Calculated properties

| compound | symmetry | method | remark | E_f [eV/atom] |
|---|---|---|---|---|
| rhombohedral Y4RuIr2 | R-3m, #166 | OFR2 | doubtful: it includes the strain energy of another functional's geometry | -0.66 |
| orthorhombic BaSr2LaRuZnO8 | Amm2, #38 | SevenNet-0 (machine-learned potential) | - | -2.31 |
| hexagonal LaScCu4 | P6/mmm, #191 | DFT-PBEsol | - | -0.19 |
| orthorhombic NiPt2Ag5 | Cmmm, #65 | DFT-HSE06 | - | -0.02 |